| Crystal | Symmetry | Theory | Formation energy per atom [eV per atom] |
|---|---|---|---|
| RbCaSbBr6 | P312 | r2SCAN+rVV10 | -1.50 |
| Ag2ZnAuF6 | P-1 | DFT (r2SCAN) | -1.53 |
| La4Y3In4 | Immm | DFT (r2SCAN) | -0.46 |
| Fe3PdP2 | Pmc21 | DFT (r2SCAN) | -0.33 |
| Th5Pb4 | P63/mcm | DFT (r2SCAN) | -0.50 |
| FeAsSe | P2/m | DFT (r2SCAN) | -0.19 |
| RuRhPt2 | R3m | DFT (r2SCAN) | -0.01 |
| FeNi6Pt | P4/mmm | DFT (r2SCAN) | -0.08 |
| Nb5Mo4Al | P4/mmm | DFT (r2SCAN) | -0.16 |
| C11H14N2O3 | P1 | r2SCAN+rVV10 | -0.21 |
| Cs2AgSbBr6 double perovskite | - | r2SCAN+rVV10 | -1.24 |
| Sr4HfZr3O12 | P-1 | DFT (r2SCAN) | -3.61 |